Calculated properties

| Formula | Symmetry | Case | Method | Remark | Result |
|---|---|---|---|---|---|
| zinc monoxide | - | (Vac(Zn) + Ag(Zn)) complex, charge -2, spin 1/2, about Cs symmetry, nucleus: Zn with 4 O at 1.89 to 2.00 Å, 2.96 Å from the atom with the most spin, mean of 2 alike | DD-PBE0 on HSE06 geometries | - | ⁶⁷Zn quadrupolar coupling constant CQ -16.3 MHz; net unpaired spin inside the atomic Voronoi polyhedron 0.003 electrons |
| indium gallium zinc oxide | No. 10 | (N(O) + N(O)) complex, Ga and Zn ordered in rows, charge +2, spin 1, on the O site with 2 Ga and 2 Zn at a mean 1.99 Å and the O site with 3 In and 1 Zn at a mean 2.12 Å, about C1 symmetry, nucleus: Zn with 3 O at 1.89 to 2.02 Å and 2 N at 2.01 to 2.19 Å, 2.01 Å from the atom with the most spin | PBEsol on HSE06 geometries | the ground state is unsure | ⁶⁷Zn quadrupolar coupling constant CQ -28.5 MHz; net unpaired spin inside the atomic Voronoi polyhedron 0.054 electrons |
| bixbyite indium sesquioxide | - | (Zn(In) + N(O)) complex, charge -1, spin 1/2, on the In site with 6 O at a mean 2.19 Å, about C1 symmetry, nucleus: Zn with 5 O at 2.01 to 2.22 Å, part of the defect, 2.63 Å from the atom with the most spin | r²SCAN on HSE06 geometries | the sign means little, as η is near 1 | ⁶⁷Zn quadrupolar coupling constant CQ 10.7 MHz |
| diamond cubic Si | Fd-3m | S on Si's site next to Zn on Si's site, charge +1, spin 1/2, about Cs symmetry, nucleus: Zn with 3 Si at 2.34 to 2.41 Å and 1 S at 2.59 Å, part of the defect, 2.41 Å from the atom with the most spin | r²SCAN on HSE06 geometries | probably depends on the cell's size; the sign means little, as η is near 1 | ⁶⁷Zn quadrupolar coupling constant CQ -36.1 MHz |
| gallium mononitride | - | (Zn(Ga) + Mg(Ga)) complex, charge -1, spin 1/2, about C1 symmetry, nucleus: Zn with 4 N at 1.99 to 2.06 Å, part of the defect, 2.06 Å from the atom with the most spin | PBEsol on HSE06 geometries | - | ⁶⁷Zn quadrupolar coupling constant CQ 20.3 MHz; net unpaired spin inside the atomic Voronoi polyhedron 0.046 electrons |
| β-gallia | - | (Zn(Ga) + Mg(Ga)) complex, charge -1, spin 1/2, on the Ga site with 4 O at a mean 1.84 Å and the Ga site with 6 O at a mean 2.00 Å, about C1 symmetry, nucleus: Zn with 4 O at 1.89 to 1.99 Å, part of the defect, 1.99 Å from the atom with the most spin | r²SCAN on HSE06 geometries | - | ⁶⁷Zn quadrupolar coupling constant CQ 23.3 MHz; net unpaired spin inside the atomic Voronoi polyhedron 0.014 electrons |
| aluminium nitride | - | (Zn(Al) + Zn(Al)) complex, charge 0, spin 1, about Cs symmetry, nucleus: Zn with 4 N at 1.94 to 2.30 Å, part of the defect, 1.98 Å from the atom with the most spin | PBEsol on HSE06 geometries | not a gapped ground state in this method; sensitive to the k-mesh | ⁶⁷Zn quadrupolar coupling constant CQ 43.5 MHz; net unpaired spin inside the atomic Voronoi polyhedron 0.076 electrons |